First-principles data

Q: What does rev-vdW-DF2//r2SCAN+rVV10 give for the etch step (*O)3SiF + HF(g) + H2O(g) → (*O)2SiF2 + *OH + H2O(g) (HF breaking the Si-O back bond, with H2O as the proton's relay) on SiO₂ (amorphous, free surface OH: 1.4 nm⁻²) (1.45 nm² slab cell, reaction at the Si with starting bonds of 1.58 Å to F and 1.63, 1.63 and 1.65 Å to O, of which the 1.65 Å one is cleaved) (remark: r2SCAN+rVV10 missed its lab check on barriers; a barrierless path may exist; a lower path may exist; one patch of a glass that a learned potential made; one site of one small amorphous model; other bonds change too; the saddle covers only part of the step; the surface is metastable, as it has a lower form)?
A: The barrier height ΔE‡ above the adsorbed pre-reaction complex is 0.98 eV, the ΔETS vs. isolated reactants is -0.09 eV and the backward activation energy Ea,b (adsorbed products as reference) is 2.17 eV.

Task: estimate the r2SCAN+rVV10 result for the reaction Si-H* + LaCp3 → Si-La(C5H5)2* + CpH (ligand exchange on a hydrogen-ended surface) on Si(100)-(2×1):H (one H per dimer atom) (1.18 nm² supercell) (remark: not checked against measurements).
Answer: intrinsic activation energy (adsorbed state to transition state) 1.06 eV, ΔETS (vs. separated reactants) 0.31 eV, reverse energy barrier from the product state before desorption 0.03 eV and overall Ea (max. rise from any state to a later state, incl. desorption) 1.79 eV